Calculated properties

Crystal & Theory & Remark & Ea from the adsorbed reactant [eV] \\
\hline
the reaction SiH2F* → SiH2* + F* on Mo(111) & r²SCAN+rVV10//rev-vdW-DF2 & the same calculation in rev-vdW-DF2 missed its lab check & 0.49 \\
cyclo[C(CH2CH3)CH(O)CHCHCHCH]* + * → cyclo[C(CH2CH2)CH(O)CHCHCHCH]* + H* over Ru(10-11) & optB88-vdW//rev-vdW-DF2 & the same calculation in rev-vdW-DF2 missed its lab check & 0.65 \\